{"formula": "RuB", "sg": "No. 109", "xc": "r2SCAN meta-GGA", "calculated band gap [eV]": 0.00}
{"formula": "Fe2PdMnCo5", "sg": "Cm", "xc": "PET-OMat-S (machine-learned potential)", "transverse speed of sound in a polycrystal [km/s]": 3.558, "elastic Debye temperature [K]": 519.8}
{"formula": "MnGa2SbO8", "sg": "No. 65", "case": "In_Ga, 1 in 4", "xc": "r2SCAN+rVV10", "density of states within about 0.4 eV of the Fermi level [states/eV per atom]": 0.302, "spin polarisation near the Fermi level [%]": 69.18, "net spin moment of the cell [μB]": 4.03, "largest spin moment on one atom [μB]": 2.451}
{"formula": "ScZrAl", "sg": "No. 107", "xc": "DFT (PBEsol)", "elastic constant C13 [GPa]": 81.35, "elastic constant C33 [GPa]": 107.7, "elastic constant C44 [GPa]": 93.31, "Poisson's ratio (Hill average)": 0.277, "longitudinal speed of sound in a polycrystal [km/s]": 5.825, "transverse speed of sound in a polycrystal [km/s]": 3.237}
{"formula": "VSnS4", "sg": "No. 13", "case": "neutral v_S (next to 2 Sn and 1 V), 24-atom cell", "xc": "PBEsol+DMFT", "largest lasting moment of a d shell in the paramagnet [μB]": 1.737, "largest instantaneous moment of a d shell [μB]": 2.266}
{"formula": "corundum-type Ga2O3", "case": "Cu_Ga, 1 in 16", "xc": "LDA+U", "net spin moment of the cell [μB]": 2, "largest spin moment on one atom [μB]": 0.892}
{"formula": "Mn2ZnC", "sg": "No. 160", "xc": "DFT (PBEsol)", "longitudinal speed of sound in a polycrystal [km/s]": 6.167, "transverse speed of sound in a polycrystal [km/s]": 3.461, "elastic Debye temperature [K]": 521.9}
{"formula": "Fe5Al3", "sg": "No. 229", "case": "neutral V_Fe (next to 8 Fe), 32-atom cell, Al-rich", "xc": "BEEF-vdW", "remark": "doubtful: it includes the strain energy of another functional's geometry", "defect formation energy [eV]": 1.19}